Simulation summary

## rhombohedral B5P2AsSb2 (No. 160), (11-20) slab, 6.9 Å thick film
MS0 results
calculated E_g: 0.77 eV

## monoclinic TiSnS3Se (No. 8), two-dimensional crystal, 1L
HSE06+D3(BJ) results
calculated E_g: 0.47 eV

## rhombohedral AgInSe2 (No. 166), (11-20) slab, 7.9 Å thick film
hybrid DFT (HSE06) results
calculated E_g: 3.16 eV
measured: bulk AgInSe2 (chalcopyrite, I-42d): band gap = 1.24 eV

## orthorhombic BaCa2Au2 (No. 36), (110) slab, 8.3 Å thick film
HSE03+SOC results
calculated E_g: 0.00 eV